Simulation summary

* the hcp Ru(0001) / CsCl-type NiAl(110) junction, listed from the bottom up, matched at 13:7 surface cells, strained by up to 1.1%, close-packed rows parallel: r2SCAN (remark: an idealized interface) bottom Ru net Bader charge per unit interface area -5.1 e/nm², net Bader charge per unit area of the upper NiAl 5.1 e/nm²
* hcp Ru(0001) / 3 atomic planes of Ta-terminated WC-type TaN(0001) / hcp Ru(0001) junction, bottom-up layer order, 16:13:16 surface meshes in the common cell, largest strain 1.4%, in-plane misorientation of close-packed rows 14° between layers 1 and 2 and 14° between layers 2 and 3: r2SCAN (remark: an idealized interface; a layer is distorted or partly rebuilt; a lower structure may exist) bottom Ru net Bader charge per unit interface area -5.4 e/nm², Bader charge per area on the TaN (positive = electron deficit) 10.9 e/nm², electrons lost per unit area by the upper Ru (Bader analysis, negative if gained) -5.4 e/nm²